Calculated properties

Within RPBE-D3//r2SCAN+rVV10, tBuOH adsorbed on bare Ge(100), with buckled dimers (p(2×2)) (coverage 0.78 per nm², intact) (remark: the same calculation in r2SCAN+rVV10 missed its lab check) is found to have a binding energy to the surface (negative if bound) of -0.61 eV.
Within rev-vdW-DF2//r2SCAN+rVV10, NH3 adsorption on chlorinated rutile-phase TiO2(110) (2.6 Cl_t and 2.6 Cl_br per nm²) (undissociated, 0.87 molecules/nm²) (remark: not checked against measurements; depends on the slab's thickness) is found to have a binding energy to the surface (negative if bound) of -1.43 eV.
Within RPBE//rev-vdW-DF2, HBr adsorbate on NbSi2(10-12), Si-terminated (remark: the same calculation in rev-vdW-DF2 missed its lab check) is found to have a ΔE_ads (negative for stable adsorption) of 0.04 eV.
Within RPBE-D3//r2SCAN+rVV10, adsorbed AlCl3 on the hydroxylated (-111) surface of monoclinic HfO2, with 2.3 terminal and 2.3 bridging OH groups per nm² (undissociated, 0.76 molecules/nm²) (remark: not checked against measurements; counts from the monomer, though the vapour can be largely dimers) is found to have a binding energy to the surface (negative if bound) of -2.66 eV.
Within HSE06-D3//r2SCAN+rVV10, aniline adsorbed on fluorinated β-Ga2O3(010), with 2.9 terminal F and 8.7 bridging F per nm² (undissociated, 0.73 molecules/nm²) (remark: not checked against measurements; the surface is metastable, as it has a lower form; a bond of the surface opens) is found to have a binding energy to the surface (negative if bound) of -2.24 eV.
AlMe2Cl on the (110) face of bare InP (undissociated, 0.68 molecules/nm²) was studied in rev-vdW-DF2//r2SCAN+rVV10 (remark: the same calculation in r2SCAN+rVV10 missed its lab check; counts from the monomer, though the vapour can be largely dimers), where its binding energy to the surface (negative if bound) equals -1.61 eV.
Within rev-vdW-DF2//r2SCAN+rVV10, Cl2 on Si(100)-(2×1) with each dimer atom capped by a single H (undissociated, 0.85 molecules/nm²) (remark: not checked against measurements; at best metastable, as a reacted form is lower in r2SCAN+rVV10) is found to have a binding energy to the surface (negative if bound) of -0.29 eV.
atomic F on SiF-precovered Ru(0001) (7.9 SiF/nm²) (periodic surface cell of 1.02 square nanometres) was studied in r2SCAN+rVV10//rev-vdW-DF2 (remark: the same calculation in rev-vdW-DF2 missed its lab check on clean surfaces; the layer has a lower arrangement that the search missed; the search may have missed a lower arrangement of the layer), where its ΔE_ads (negative for stable adsorption) equals -3.91 eV and its change in adsorption energy relative to the clean surface (positive = weaker binding) equals 0.31 eV.
Within rev-vdW-DF2, the HfI4 adsorption complex on clean Mo(110) (undissociated, 0.89 molecules/nm²) (remark: the same calculation in r2SCAN+rVV10 missed its lab check; partly dissociated, with a bond stretched by over 18%) is found to have a binding energy to the surface (negative if bound) of -5.23 eV.
Within HSE06-D3//r2SCAN+rVV10, SiH4 adsorbed on AlN(0001), with OH on three in four of the top Al atoms and H2O on the rest (coverage 1.00 per nm², intact) (remark: not checked against measurements; the slab has an unscreened polarization field; the surface is metastable, as it has a lower form) is found to have a binding energy to the surface (negative if bound) of -0.26 eV.
the NH3 adsorption complex on clean Cu(100) (undissociated, 0.99 molecules/nm²) was studied in RPA@PBEsol//r2SCAN+rVV10 (remark: this method missed its lab check), where its binding energy to the surface (negative if bound) equals -0.64 eV.
OH adsorbed on bare Si0.5Ge0.5(100), with buckled dimers (p(2×2)) (coverage 0.82 per nm², intact) was studied in RPBE-D3//r2SCAN+rVV10 (remark: the same calculation in r2SCAN+rVV10 missed its lab check; one random arrangement of the alloy), where its binding energy to the surface (negative if bound) equals -3.95 eV.
pyridine adsorbed on θ-TaN(0001), with a full layer of NH in the places of the next N (coverage 1.12 per nm², intact) was studied in rev-vdW-DF2 (remark: not checked against measurements; an idealized termination), where its binding energy to the surface (negative if bound) equals -0.42 eV.
SiCl3N(CH3)2 adsorbed on Si-terminated hexagonal MoSi2(10-11) was studied in rev-vdW-DF2 (remark: this method missed its lab check), where its ΔE_ads (negative for stable adsorption) equals -0.66 eV and its ΔEf (references: CH4(g), NH3(g), SiH4(g), HCl(g), H2(g)) equals -1.75 eV.
Within HSE06-D3//r2SCAN+rVV10, SiH(NMe2)3 adsorbed on amorphous InGaZnO4 with 6.9 OH per nm² (undissociated, 0.86 molecules/nm²) (remark: not checked against measurements; one small patch, and a learned potential made the glass; the surface is metastable, as it has a lower form; at best metastable, as a reacted form is lower in r2SCAN+rVV10) is found to have a binding energy to the surface (negative if bound) of -1.18 eV.
SiH4 adsorbed on fluorinated rutile GeO2(110) with 5.6 terminal and 5.6 bridging F per nm² (undissociated, 0.93 molecules/nm²) was studied in RPBE-D3//r2SCAN+rVV10 (remark: not checked against measurements; depends on the slab's thickness), where its binding energy to the surface (negative if bound) equals -0.17 eV.